Computed values

At the PBE level, YCu₅S₄ in P2/c shows a magnetic moment of 0.00 μB per atom.

At the PBE level, LuAgSn in P6₃mc shows a magnetic moment of 0.00 μB per atom.

According to r²SCAN, Tl2LuYO4 in P3m1 has a magnetic moment of 0.00 μB per atom.

According to r²SCAN+rVV10, CsAuCl₂ in R3̄m has a magnetic moment of 0.00 μB per atom.

According to r²SCAN+U, Ni₉Mo₂O₁₆ in C2/m (remark: the magnetic order is undecided) has a magnetic moment of 0.15 μB per atom.

At the r²SCAN+U+rVV10 level, MnNbBr₆ in C2 (remark: the magnetic order is undecided) shows a magnetic moment of 0.00 μB per atom.

According to r²SCAN, Co2GaGe2 in P3m1 has a magnetic moment of 0.00 μB per atom.

According to r²SCAN, CsMnCu₃Au₄ in Cm has a magnetic moment of 0.00 μB per atom.

According to r²SCAN+U+rVV10, VO in Pmmn has a magnetic moment of 0.00 μB per atom.

According to PBE, TiOSe in Pmmn has a magnetic moment of 0.00 μB per atom.

At the r²SCAN level, SrPtIn in Pnma shows a magnetic moment of 0.00 μB per atom.

At the r²SCAN level, GaS in Pnnm shows a magnetic moment of 0.00 μB per atom.

According to PBE, Ba₃Pb₅ in Cmcm has a magnetic moment of 0.00 μB per atom.

At the r²SCAN level, Ca₃CoNi₈ in R3̄m shows a magnetic moment of 0.37 μB per atom.

At the PBE level, BaEuMg₂Ag₂ in Pmn2₁ shows a magnetic moment of 0.00 μB per atom.

According to r²SCAN, K₃NdIr₂O₉ in P3̄m1 (remark: 4f moments left out) has a magnetic moment of 0.00 μB per atom.

At the r²SCAN+rVV10 level, MgZrF₆ in P4₂/m shows a magnetic moment of 0.00 μB per atom.

At the r²SCAN level, KCu₂NbSe₄ in Ama2 shows a magnetic moment of 0.00 μB per atom.

At the r²SCAN level, ilmenite-type MgGeO3 in R-3 shows a magnetic moment of 0.00 μB per atom.

At the r²SCAN+rVV10 level, CuAsCl in P3̄m1 shows a magnetic moment of 0.00 μB per atom.

At the r²SCAN+rVV10 level, CsNaNi₂F₆ in Amm2 shows a magnetic moment of 0.00 μB per atom.

According to r²SCAN, Li₂MgAl₂Te₅ in C222₁ has a magnetic moment of 0.00 μB per atom.

According to r²SCAN+U, Gd₂Ge₂WSiO₁₂ in P312 (remark: the magnetic order is undecided) has a magnetic moment of 0.78 μB per atom.

According to r²SCAN, TiV2GeB4 in P-6m2 has a magnetic moment of 0.00 μB per atom.